Calculated properties

## nitrided SiO2 film on a 4H-SiC(11-20) substrate, Si atom (bonded to 1 O at 1.64 Å, 2 N at 1.76 to 1.77 Å and 1 C at 1.85 Å; 3.5 Å from the defect's centre; 0.8 Å into the 4H-SiC from the interface) at interstitial H (charge -1; 3.8 Å into the 4H-SiC from the interface) in a stack
PBEsol ΔSCF on HSE06 geometries results
remark: atoms' shifts narrowly missed their lab check; one small model of the interface; the frozen core made Si's shifts 12% too large in test molecules
Si 2p binding energy shift with respect to the same atom without the defect: -0.49 eV
ΔE_B^initial(Si 2p) vs. the same atom without the defect: -0.48 eV
ΔE_B^final(Si 2p), screening term only, vs. the same atom without the defect: -0.01 eV